First-principles data

crystal	case	functional	remark	C_Q(⁷¹Ga) [MHz]	EFG asymmetry parameter η
a-InGaZnO₄ obtained at a quenching rate of 3 K ps⁻¹	Ga atom (bonded to 4 O; 2.73 Å from the defect) at interstitial H (charge +1; as a hydroxyl; nearest metals In at 2.5 Å, In at 2.7 Å, In at 2.7 Å, Zn at 2.7 Å and Ga at 2.7 Å)	r²SCAN	such values missed their lab check; a learned potential made the glass	13.5	0.09